DFT results

Na substituting for Nb in NbRh3 (space group Pm-3m) (25% Na) was studied in HSE, where its density of states within about 0.4 eV of the Fermi level equals 0.568 states/eV per atom.